Q: What does hybrid DFT (HSE06) give for the point defect Mn_Al in wurtzite AlN (space group P63mc) (charge +2, spin 1, about C3v symmetry, nucleus: Al with 4 N at 1.86 to 1.98 Å, 3.15 Å from the atom with the most spin, mean of 6 alike) (remark: the isotropic part lacks core polarization)?
A: The ²⁷Al Fermi contact coupling A_iso is 7.59 MHz and the b(²⁷Al) = (A_∥ − A_iso)/2 is 0.99 MHz.

Task: estimate the r2SCAN+rVV10 result for a 2-atom Zn cluster on α-cristobalite SiO2(101) with 2.4 OSiMe3 and 2.4 OH per nm² (unreacted with the surface) (remark: this method missed its lab check; may include a change of the surface itself; an atom lies within the surface; the flat form isn't level).
Answer: energy of the non-flat (heaped or upright) geometry referenced to the flat-lying geometry 0.00 eV

Task: estimate the RPBE ΔSCF on r2SCAN+rVV10 geometries result for a surface Ta atom (bonded to 5 N, and to 2 N of the adsorbate; 0.5 Å below the adsorbate-free surface's top heavy atom) beside intact adsorbed N2 on distorted cubic TaN(100) without adsorbates (0.65 nm⁻² coverage) (remark: its lab check passed, but had no case like this; the thin slab distorts; the surface is metastable, as it has a lower form; the slab is probably too thin, so it may be 0.4 eV off; its calibration, in a metal, may not carry over).
Answer: Ta 4f7/2 BE (vs. E_F, one-point calibration to experiment) 23.85 eV

Q: What does hybrid DFT (HSE06) give for the point defect Re_Al in α-Al2O3 (space group R-3c) (charge +1, spin 3/2, about C3 symmetry, nucleus: Al with 6 O at 1.84 to 1.99 Å, 3.56 Å from the atom with the most spin, mean of 3 alike) (remark: the isotropic part lacks core polarization)?
A: The smallest-magnitude principal component of A(²⁷Al) is 3.70 MHz, the principal ²⁷Al hyperfine coupling of second-largest magnitude is 3.78 MHz and the largest-magnitude principal value of the ²⁷Al hyperfine tensor is 5.97 MHz.